Simulation summary

fcc Ir Σ5 (001) twist grain boundary containing Mo, most compressed Ir substitutional site, solute coverage 1/0.74 nm⁻² / r2SCAN meta-GGA (remark: this method missed its lab check) / impurity segregation energy with respect to the substitutional position in bulk Ir (negative = attractive) 0.08 eV